According to r²SCAN+rVV10, the calcium iron oxide CaFe₄O₆ (space group Cmcm) has a density of 5.25 g/cm³, an energy above competing phases of 27 meV/atom and a cohesive energy of 5.46 eV/atom.

At the r2SCAN level, Sc6Ru5Ag (space group P-3m1) shows a net moment of 0.00 μB/atom.

At the HSE06, with r²SCAN's spin-orbit correction level, K2MgGeTe4 (space group I-42m) shows a calculated band gap in the photodiode of 1.36 eV.

According to r²SCAN+rVV10, the cadmium zinc selenide CdZn₂Se₃ (space group Cc) has a bulk modulus of 63 GPa.

At the r2SCAN level, the (0001) surface of Sr4Pd5As3 (space group P-6m2) shows a surface energy of 1.09 J/m2.

According to r2SCAN, a (101̄4) slab of potassium tantalum niobium oxide K₄Ta₃NbO₁₂ (space group R3̄m) has an ionization energy of 4.66 eV.

At the PBEsol level, the intermetallic Ti₂ZnIn (001) surface (space group P4/mmm) shows a surface energy of 1.96 J/m2.

At the HSE06 level, baddeleyite-type scandium oxyfluoride shows a lattice thermal conductivity in its best direction at 300 K by the Boltzmann equation in HSE06 of 8.76 W/(m K).

According to r2SCAN, AgBS2 (space group I-42d) has a bulk modulus of 99 GPa.

According to r²SCAN+rVV10, the thallium praseodymium telluride TlPr₄Te₃ (space group I4/mmm) has a density of 7.32 g/cm³, an energy above competing phases of -12 meV/atom and a states at Fermi level of 0.32 per eV per atom.

According to r²SCAN+U, RaCu(PO4)F (space group P212121) has a shear modulus of 39 GPa and a Young's modulus of 100 GPa.

At the HSE06 level, the lithium manganese chloride LiMn₃Cl₈ (space group C2/m) shows a calculated least direct gap of 0.91 eV.

At the r2SCAN level, NaCaIn4 (space group P-6m2) shows a density of 5.41 g/cm³, an energy above competing phases of -2 meV/atom, a cohesive energy of 2.55 eV/atom and a states at Fermi level of 0.38 per eV per atom.

According to r2SCAN, Zr₃GeO₈ (space group P4̄3m) has a density of 6.06 g/cm³, an energy above competing phases of -3 meV/atom and a cohesive energy of 6.91 eV/atom.

At the r²SCAN+rVV10, for the best-conducting or the mean polarisation level, the silver telluride AgTe₃ (space group Im3̄m) shows an energy of the lowest plasmon for the best-conducting or the mean polarisation of 2.89 eV.

At the Boltzmann equation in r²SCAN+rVV10 level, SrAg₂GeTe₄ (space group I222) shows a mean width of the phonons, as a share of their frequency, at 300 K by the Boltzmann equation in r2SCAN of 20.40 %.